| formula | space group | method | result |
|---|---|---|---|
| ErLuV2O8 | I-4 | PET-OMat-S (machine-learned potential) | elastic stiffness constant C44 55.98 GPa; ν_VRH 0.322; polycrystalline longitudinal sound velocity 5.827 km s⁻¹; polycrystalline transverse sound velocity 2.986 km s⁻¹; Debye temperature (elastic) 438.2 K |
| MgRbSb | P4/nmm, no. 129 | PET-OMat-S+D3(BJ) (machine-learned potential) | elastic stiffness constant C44 8.87 GPa; ν_VRH 0.258; polycrystalline longitudinal sound velocity 3.265 km s⁻¹; polycrystalline transverse sound velocity 1.863 km s⁻¹; Debye temperature (elastic) 192.5 K |
| AlGaIn6P8 | R3m, no. 160 | PET-OMAD-S (machine-learned potential) | elastic stiffness constant C44 28.77 GPa; ν_VRH 0.295; Vickers hardness (empirical model) 4.925 GPa; polycrystalline longitudinal sound velocity 5.019 km s⁻¹; polycrystalline transverse sound velocity 2.707 km s⁻¹; Debye temperature (elastic) 311.5 K |
| InNV2 | R-3m, no. 166 | MACE-MPA-0 (machine-learned potential) | elastic stiffness constant C44 39.48 GPa; ν_VRH 0.312; polycrystalline longitudinal sound velocity 5.115 km s⁻¹; polycrystalline transverse sound velocity 2.671 km s⁻¹; Debye temperature (elastic) 379.1 K |
| CdF6Si | R-3, no. 148 | SevenNet-0 (machine-learned potential) | elastic stiffness constant C44 33.21 GPa; ν_VRH 0.176; polycrystalline longitudinal sound velocity 3.723 km s⁻¹; polycrystalline transverse sound velocity 2.335 km s⁻¹; Debye temperature (elastic) 320.6 K |
| Ba2CuLiP2 | P-6m2, no. 187 | PET-MAD-S 1.6+D3(BJ) (machine-learned potential) | elastic stiffness constant C44 36.72 GPa; ν_VRH 0.226; polycrystalline longitudinal sound velocity 4.540 km s⁻¹; polycrystalline transverse sound velocity 2.701 km s⁻¹; Debye temperature (elastic) 310.1 K |
| Sc2CuIn | P4/mmm | PET-MAD-S 1.6 (machine-learned potential) | elastic stiffness constant C44 53.94 GPa; ν_VRH 0.278; polycrystalline longitudinal sound velocity 4.753 km s⁻¹; polycrystalline transverse sound velocity 2.635 km s⁻¹; Debye temperature (elastic) 324.5 K |
| ordered Zn0.6Hg0.4Te | R3m, no. 160 | PET-MAD-S 1.6 (machine-learned potential) | elastic stiffness constant C44 16.66 GPa; ν_VRH 0.313; polycrystalline longitudinal sound velocity 3.219 km s⁻¹; polycrystalline transverse sound velocity 1.679 km s⁻¹; Debye temperature (elastic) 177.7 K |
| AlN2Y | P3m1, no. 156 | PET-OMAD-S (machine-learned potential) | elastic stiffness constant C44 14.22 GPa; ν_VRH 0.400; polycrystalline longitudinal sound velocity 6.174 km s⁻¹; polycrystalline transverse sound velocity 2.525 km s⁻¹; Debye temperature (elastic) 352.2 K |
| CaLa2HfO6 | R3 | SevenNet-l3i5 (machine-learned potential) | elastic stiffness constant C44 51.65 GPa; ν_VRH 0.282; polycrystalline longitudinal sound velocity 5.195 km s⁻¹; polycrystalline transverse sound velocity 2.862 km s⁻¹; Debye temperature (elastic) 383.4 K |
| Hf3NbCN3 | I4mm | PET-OMat-S (machine-learned potential) | elastic stiffness constant C44 119.4 GPa; ν_VRH 0.253; polycrystalline longitudinal sound velocity 6.084 km s⁻¹; polycrystalline transverse sound velocity 3.501 km s⁻¹; Debye temperature (elastic) 509.4 K |
| CsAcO2 | P63/mmc | SevenNet-l3i5+D3(BJ) (machine-learned potential) | elastic stiffness constant C44 13.88 GPa; polycrystalline transverse sound velocity 1.855 km s⁻¹; Debye temperature (elastic) 220.0 K |